First-principles data

| Compound | Symmetry | Theory | Interband ε2 (3 eV) | Interband ε2 (5 eV) |
|---|---|---|---|---|
| BaPd₂GeSe₄ | I4̄2m, #121 | r2SCAN+rVV10 | 5.3 | 6.5 |